At the r2SCAN+U level, the chromium rhodium oxide CrRhO4 in #14 shows an unscreened plasma frequency of 2.08 eV, an RMS Fermi velocity of 3.39 ×10⁵ m/s, a product of resistivity and mean free path of 40.7 ×10⁻¹⁶ Ω m², a plasma frequency along the direction where it is lowest of 1.96 eV, a largest intraband plasma frequency of 2.14 eV and a best-axis ρλ of 38.8 ×10⁻¹⁶ Ω m².